DFT results

With r2SCAN+rVV10, we obtain for the reaction O-H* + GaMe3 → O-GaMe2* + CH4 (first ligand exchange) on hexagonal wurtzite ZnO(0001) surface hydroxylated with 5.6 bridge-bonded OH per nm² (surface cell area 1.08 nm²) (remark: not checked against measurements; the polar slab has an unscreened field) a reaction energy (from the separated reactants to the separated products) of -2.05 eV, a reaction energy (from the separated reactants to the adsorbed products, before desorption) of -2.25 eV and a desorption energy of the gaseous product of 0.20 eV. Calculations on an O atom (bonded to 1 In and 3 Ga at 1.87 to 2.21 Å) in amorphous InGaZnO4 (defect-free, melt-quenched sample 4) with LAK on r2SCAN geometries (remark: such values missed their lab check; a learned potential made the glass) yield a quadrupole coupling C_Q of ¹⁷O of 1.96 MHz.